Calculated properties

Al₄BSb₃As₂ [Cm] | PBE+D4 (remark: doubtful: it includes the strain energy of another functional's geometry) | enthalpy of mixing ΔH_mix from the Imm2 end members Al₄BSb₅ and Al₄BAs₅: 0.838 meV/atom